orthorhombic RbNiPdF₅ (Pmmm) was studied in r2SCAN+U, where its ρ_calc equals 4.43 g/cm3.
Within HSE, hexagonal KTe (P6₃/mmc) is found to have a formation energy per atom of -0.96 eV per atom.
tetragonal ReGaGe (I4mm) (NSP calculation) was studied in r²SCAN, where its formation energy per atom equals -0.03 eV per atom.
Within r2SCAN+rVV10, Bi2CdMnO6 (R3) is found to have a maximum local magnetic moment of 2.51 Bohr magnetons, a μ_0M_s of 0.00 T and a min(E_non-FM) − EFM of -6 meV per magnetic atom.
rhombohedral La₂PtI₂ (R3̄m) was studied in r2SCAN+rVV10, where its formation energy per atom equals -1.49 eV per atom.
monoclinic MgCoO₂ (P2₁/m) was studied in PBEsol+DMFT at 600 K, where its magnetic-ion contribution to the states at the poorer edge of that gap equals 86 %.
orthorhombic EuPt₅H₄ (Cmmm) was studied in r²SCAN, where its ρ_calc equals 15.01 g/cm3, its energy relative to competing phases equals 86 meV atom⁻¹, its atomisation energy per atom equals 4.31 eV per atom and its density of states at the Fermi level equals 0.49 per eV per atom.
half-Heusler YNiBi was studied in GGA-PBE, where its atomic volume equals 22.8 Å^3/atom.
Within r2SCAN+U, orthorhombic Cr₂O₃F (Pmn2₁) (remark: the magnetic order is undecided) is found to have a net magnetic moment μ of 0.83 Bohr magnetons per atom.
Within r²SCAN, rhombohedral NaBe₂(BO₃)F₂ (R32) is found to have a ρ_calc of 2.52 g/cm3, an energy relative to competing phases of 24 meV atom⁻¹ and an atomisation energy per atom of 5.77 eV per atom.
Within r2SCAN+rVV10, anti-Ruddlesden-Popper Ba4Sb2O (I4/mmm) is found to have a net magnetic moment μ of 0.00 Bohr magnetons per atom.
Within r²SCAN, monoclinic Li₆NiN₃ (P2) is found to have a net magnetic moment μ of 0.00 Bohr magnetons per atom.